DFT results

| Formula | Symmetry | System | Method | Remark | Result |
|---|---|---|---|---|---|
| the gas-phase dissociation Rh(allyl)(CO)3⁺ → Rh(CO)3 + allyl⁺ | - | - | ωB97M-V//ωB97X-D3(BJ) | not checked against measurements | fragmentation energy at 0 K 3.03 eV |
| formation of [Hf(C3H2O4)(OH)2(H2O)3] and H2O from [Hf(OH)4(H2O)2] and C3H4O4 in aqueous solution | - | ligand, in any protonation state: malonate | LC-ωPBE-D3(BJ)/SMD//B3LYP-D4 with no outer waters | not checked against measurements, and ωB97M-V/SMD's mean absolute error on binding constants is 8.1 log units | log K at 25 °C 9.1 |
| a-Si3N4 surface bearing 4.3 NH2 groups and 4.3 NH groups per nm² | - | reaction N-H* + SiHCl3 → N-SiCl3* + H2, 1.16 nm² supercell, gas pressure 10 Pa | transition-state theory on ωB97M-V//r²SCAN+rVV10 | r2SCAN+rVV10 missed its lab check on sticking probabilities; includes a surface proton's move; its edge-sharing tetrahedra may be unusually reactive; one patch of a glass that a learned potential made; other bonds change too; the slab has a lower form; with estimated vibrations | log10 of the net turnover frequency in s⁻¹ at 150 °C, neglecting competing reactions -3.5; log10 of the net turnover frequency in s⁻¹ at 250 °C, neglecting competing reactions -3.1; log10 of the net turnover frequency in s⁻¹ at 350 °C, neglecting competing reactions -2.8; log10 of the net turnover frequency in s⁻¹ at 450 °C, neglecting competing reactions -2.5 |
| In-Ga-Zn oxide (amorphous, 3:1:2 metal atomic ratio) | - | O atom (bonded to 3 In; to 3 In and 1 Zn without the defect; 3.44 Å from the defect) at interstitial H (charge -1; as a hydroxyl; nearest metals Zn at 2.4 Å, Zn at 2.4 Å, Zn at 2.5 Å, In at 2.8 Å and In at 2.9 Å) | r²SCAN | such values missed their lab check; a learned potential made the glass; metals trap two of the electrons, and in HSE06 such forms are almost never as stable as charge +1; the sign means little, as η is near 1 | oxygen-17 quadrupolar coupling C_Q 4.06 MHz; electric field gradient asymmetry parameter 0.95 |
| 5-atom Ru cluster on the TiN(111) surface terminated with a monolayer of O substituting for the next N layer | - | putative global minimum, unreacted with the surface | PBEsol | the same calculation in r2SCAN+rVV10 missed its lab check; an idealized termination | average adatom–adatom binding energy per atom of the cluster, isolated-adatom reference (positive = attractive) 1.07 eV; detachment energy of one atom to an isolated adatom 1.86 eV; E_form per atom (vs. bulk metal) 2.99 eV; per-atom atomization energy of the supported cluster, to free atoms and the bare surface 4.78 eV |
| lone W adatom on the Mn-alloyed Cu(100) surface, with Mn in 25% of top-layer sites | - | - | PBEsol | the same calculation in r2SCAN+rVV10 missed its lab check on metal adatoms; probably depends on the cell's size; the program warned about an electronic state; functionals disagree on its spin; the added element's arrangement is assumed; one such structure, met by chance | adsorption energy from the isolated gas-phase atom, surface-incorporated or rearranged configuration -5.740 eV |
| clean ruthenium (0001) surface | - | (1,3-cyclohexadiene)(p-cymene)ruthenium adsorbed on a full inhibitor layer of butanethiol (bound by BuSH → C4H9S* + ½ H2; 5.7 per nm²), 1.57 nm² surface unit cell | rev-vdW-DF2//r²SCAN+rVV10 | not checked against measurements | adsorption energy of the intact molecule, negative when bound -0.59 eV |
| polar orthorhombic (Pca21) Hf0.5Zr0.5O2 | - | clamped to the polar phase's (001) plane at +1% biaxial strain, in its own lowest orientation, one quasi-random Hf16Zr16O64 cell | r²SCAN+rVV10 | - | effective coordination number of Hf 6.7; mean bond distance of Hf to its bonded neighbours 2.137 angstrom; effective coordination number of Zr 6.7; mean bond distance of Zr to its bonded neighbours 2.150 angstrom; effective coordination number of O 3.4; mean bond distance of O to its bonded neighbours 2.142 angstrom |
| alpha-cristobalite SiO2 (101) surface carrying 4.9 × 10¹⁴ single silanols/cm² | - | gain peak (mostly the bend of OH bonded to Si) in the infrared difference spectrum (after less before, reacting groups only, field normal to the surface, 20 cm-1 line width) of the step O-H* + HfCp(NMe2)3 → O-Hf(C5H5)(NMe2)2* + HNMe2, 1.6 nm² supercell | r²SCAN+rVV10 | not checked against measurements; the product may have lower forms | integrated absorption intensity A gained per cell, as for one IR line of equal height 62 km/mol |
| wurtzite-structure GaN with 41.7% of its cation sites occupied by Gd | - | zero pressure, single Ga28Gd20N48 SQS realization, uniform (no nucleation or domain walls) switching through the layered hexagonal structure | LDA | - | P_s along c (ΔP/2) 103.8 μC cm⁻² |
| RuAl | Pm-3m | cleavage on the (310) plane, cut between atomic planes 0.94 Å apart, with Ru and Al outermost on both sides | r²SCAN | r2SCAN probably overstates the clean faces' magnetism | maximum local magnetic moment at a rigid opening of 0.6 Å 0.44 μ_B; maximum local magnetic moment at a rigid opening of 0.8 Å 0.61 μ_B; maximum local magnetic moment at a rigid opening of 1.05 Å 0.73 μ_B; maximum local magnetic moment at a rigid opening of 1.4 Å 0.88 μ_B; maximum local magnetic moment at a rigid opening of 1.9 Å 1.00 μ_B; maximum local magnetic moment at a rigid opening of 2.6 Å 1.07 μ_B |
| amorphous Ga-Zn oxide (Ga:Zn = 1:1) | - | Zn atom (bonded to 4 O; 3.76 Å from the defect) at an O vacancy (charge 0; the missing O was bonded to 2 Ga and 2 Zn; nearest metals Ga at 1.4 Å, Ga at 1.6 Å, Zn at 2.3 Å, Zn at 2.8 Å and Zn at 2.9 Å) | HSE06 on r²SCAN geometries | such values missed their lab check; a learned potential made the glass | C_Q (e²qQ/h) of ⁶⁷Zn -22.2 MHz |
| am-InGaZnO4 | - | Zn atom (bonded to 4 O and 1 H; to 4 O without the defect; 2.01 Å from the defect) at interstitial H (charge -1; as H on metal; nearest metals Ga at 1.6 Å, Zn at 2.0 Å, Ga at 2.8 Å, In at 3.0 Å and Ga at 3.3 Å) | LAK on r²SCAN geometries | such values missed their lab check; a learned potential made the glass; usually not the lowest form at this charge; includes a lasting rearrangement of the glass | C_Q (e²qQ/h) of ⁶⁷Zn -27.8 MHz |
| HCl/monolayer WS2, freestanding | - | coverage 0.72 × 10¹⁴ cm⁻², molecular state | r²SCAN+rVV10 | - | E_def(surface) 0.00 eV; E(adsorbate in adsorbed geometry) − E(relaxed free adsorbate) 0.00 eV; interaction energy between the deformed adsorbate and the deformed surface -0.16 eV; nonlocal dispersion component of E_ads -0.09 eV; ΔE_ZPE on adsorption 0.02 eV; highest-frequency harmonic mode of the adsorbate 2825 cm⁻¹ |
| 2D SnTe (monolayer, SnS prototype) | - | at +2% strain along the armchair axis with the other axis held, in a form with the cell's two metals shifted opposite ways, on the polar form's lattice | r²SCAN+rVV10 | not checked against measurements | energy referenced to the polar state 38.90 meV per 4-atom cell |
| aluminum adatom on the mixed aluminum–copper-terminated (001) face of CuAl in the C2/m structure | - | β = 125° unit cell, ideal cut with the energetically most stable termination | RPBE + transition-state theory with r²SCAN vibrations | the same calculation in r2SCAN missed its lab check on pure metals' adatoms | log₁₀(D_⊥ / cm² s⁻¹) of the defect at 300 °C, perpendicular to [0-10] -9.3; decimal logarithm of the thickness-weighted surface mass diffusivity δD in cm³/s at 100 °C, across [0-10], in the stoichiometric crystal -25.0; decimal logarithm of the thickness-weighted surface mass diffusivity δD in cm³/s at 300 °C, across [0-10], in the stoichiometric crystal -19.4; decimal logarithm of the thickness-weighted surface mass diffusivity δD in cm³/s at 400 °C, across [0-10], in the stoichiometric crystal -17.9 |
| bixbyite In2O3 | Ia-3 | Ca on In's site, charge +1, spin 1, on the In site with 6 O at a mean 2.18 Å, about Ci symmetry, nucleus: O with 2 In at 2.15 to 2.23 Å and 1 Ca at 2.37 Å, with the most spin, mean of 2 alike | HSE06 | a lower, rearranged state exists | p contribution to the site's PAW-sphere spin magnetisation 0.617 electrons |
| the aqueous cleavage of the Si-N bond of Si(NH2)2F-NHSiH3 (a cluster model of silicon nitride) by HF | - | 6 further explicit waters, etchant at 1 mol/L, associative path | PBE0-D3(BJ)/SMD//B3LYP-D4 | this method missed its lab check; the change with temperature is unreliable; probably overstates the barrier, as another protonated group would leave first; ωB97M-V's Si-N barriers are far below those from measured etch rates | log₁₀(k_TST/s⁻¹) per bond (80 °C, [etchant] = 1 M) 4.3 |
| unimolecular decomposition of the isolated VO(OH)2 cation to VO(OH) + OH⁺ | - | - | ωB97M-V//ωB97X-D3(BJ) | not checked against measurements; unsure, as CCSD(T) disagrees | fragmentation energy at 0 K 8.56 eV |
| indium phosphide (InP) | F-43m | pure-edge Lomer dislocation with b = a/2⟨110⟩, Burgers vector 1/2⟨110⟩, line along ⟨110⟩, glide plane (001), core structure: 5/7 ring, dipole array with cores 21 Å apart | r²SCAN | not checked against measurements; the crystal between the cell's cores is strongly sheared | minimum bond angle at the In core 99 deg; maximum bond angle at the In core 133 deg; minimum relative change in atomic Voronoi volume at the In core, relative to bulk -9.2 %; max. ΔV/V_bulk of the atomic Voronoi cells at the In core 22.1 % |
| gaseous SiCl2BrI | - | name: bromodichloroiodosilane | B2GP-PLYP-D3(BJ)//ωB97X-D3(BJ) | - | first vertical ionization energy 10.02 eV; ionization energy (adiabatic) 9.74 eV |
| 4H-silicon carbide | P63mc | Si_C, 4H polytype, charge +1, spin 1/2, on the quasi-cubic site of C, about C1 symmetry, nucleus: Si with 3 C at 1.85 to 1.87 Å and 1 Si at 2.22 Å, 2.22 Å from the atom with the most spin | DD-PBE0 on HSE06 geometries | - | Voronoi spin population of the atom 0.098 electrons |
| reaction 1/2 [IrCl3]2(g) + 3/4 Si2H6(g) → Ir(s) + 3/2 SiCl2(g) + 9/4 H2(g) | - | - | rev-vdW-DF2 | this method missed its lab check, putting depositions too far uphill | electronic contribution to the reaction energy -2.29 eV; Gibbs reaction energy at 200 °C, all gases at 1 bar each -3.97 eV; Gibbs reaction energy at 300 °C, all gases at 1 bar each -4.28 eV; Gibbs reaction energy at 400 °C, all gases at 1 bar each -4.60 eV |
| two-atom system of uncharged Fe and I in free space | - | lowest state found, E(AB) − E(A) − E(B) | scalar-relativistic r²SCAN | not checked against measurements | interaction potential at an internuclear distance of 2.2 Å -2.564 eV |
| monoclinic P21/c ZrO2 with 6.25% cation-site Y doping and 1.56% of O sites vacant for charge compensation | - | on a (111) polar-phase template at +1% epitaxial strain, in its own energetically favored orientation, one Zr30Y2O63 quasirandom configuration | PBEsol | not checked against measurements | mean static dielectric constant at fixed strain 21.5; static permittivity normal to the film at fixed strain, with its long axis at about 55° to the film's normal, its twofold axis at about 55° to the film's normal and the normal within its obtuse angle 22.5; mean high-frequency relative permittivity 5.40; lowest principal low-frequency permittivity at constant strain, electronic plus ionic 19.0; median principal value of the static relative permittivity tensor, constant strain 22.2; largest eigenvalue of the static dielectric tensor at fixed strain 23.4 |
| Na2Si2O5 in non-crystalline form | - | reaction Si-O + H2O → Si-OH + H-O of one molecule with one Si-O bond, at one 1.67 Å bond picked for a low product, with the attacked Si bonded to 4 O, and the leaving O to 2 Si and 1 Na at angles of 92° and 150° to the bond, at the transition state | r²SCAN+rVV10 | a learned potential made the glass; other bonds change too | partial charge of the attacked silicon from Bader analysis 3.21 e; Bader charge on the leaving O atom -1.60 e; QTAIM charge of the molecule's O atom -1.47 e; atoms-in-molecules (AIM) net charge of the transferred hydrogen 0.66 e |
| monoclinic hafnium oxide | - | Y_Hf, charge +1, spin 1, about C1 symmetry, nucleus: O with 3 Hf at 2.09 to 2.25 Å and 1 O at 2.38 Å, 3.87 Å from the atom with the most spin | HSE06 | a lower, rearranged state exists | p contribution to the site's PAW-sphere spin magnetisation 0.389 electrons |
| abstraction reaction InF3 + CH3 → InF2 + CH3F in the gas phase | - | - | transition-state theory with Eckart tunneling on ωB97M-V//ωB97X-D3(BJ) | - | log₁₀ reaction probability per collision (100 °C, high-pressure limit) -11.8; log₁₀ reaction probability per collision (200 °C, high-pressure limit) -9.9; log₁₀ reaction probability per collision (300 °C, high-pressure limit) -8.6; log₁₀ reaction probability per collision (400 °C, high-pressure limit) -7.7 |
| oxygen-deficient Ga-doped rutile TiO2 (2 Ti-site Ga and 1 O vacancy in 24 f.u.) | - | lowest arrangement found, stress-free, space group Amm2 | HSE06 on r²SCAN+rVV10 geometries | not checked against measurements | calculated band gap E_g 3.5 eV |
| Re located at the Σ7 (321)[-111] symmetrical tilt grain boundary in body-centred cubic Mo | - | 0.93 nm² per solute atom | RPBE | only its sign in r2SCAN was checked against measurements | Rice-Wang change in work of separation per solute atom, solute at its most stable site on either fracture surface (negative if embrittling) 0.22 eV |
| gaseous CaBr2⁻ | - | doublet, anion of: calcium dibromide | ωB97X-D3(BJ) | - | ZPVE 0.034 eV |
| diamond-cubic germanium | - | nearest-neighbor V_Ge–Sb_Ge pair, N↑ − N↓ equivalent to 1 μB at q = -2 and 0 μB at q = -3 | DD-r²SCAN | less sure for a partly filled level; depends on the cell's size; such values missed their lab check | vertical emission energy for recombination of a conduction band electron with the defect in charge state -2 0.12 eV; vertical optical transition energy for electron ionization at q = -3 0.20 eV; vertical emission energy for recombination of a valence band hole with the defect in charge state -3 0.50 eV; Franck-Condon photoionization energy for hole release from charge -2 0.59 eV |